First-principles data

Calculations on Mo2Ta2S3Te5 (P3m1) (on the lattice of Mo2V2S3Te5) with HSE yield a density of states within about 0.4 eV of the Fermi level of 0.220 states/eV per atom, a spin polarisation near the Fermi level of -24.74 % and a largest spin moment on one atom of 0.455 μB. With GGA-PBEsol, we obtain for Zn3Cd3Se5Te (C2/m, #12) a density of states within about 0.4 eV of the Fermi level of 0.276 states/eV per atom.